First-principles data

Within LDA, a sheet of SnSb2Te4 (two layers, parallel, Te over Sb) is found to have an ionization energy of 4.98 eV.
Within PBE+D3(BJ), a sheet of InTe (indium monotelluride) is found to have an ionization energy of 5.47 eV.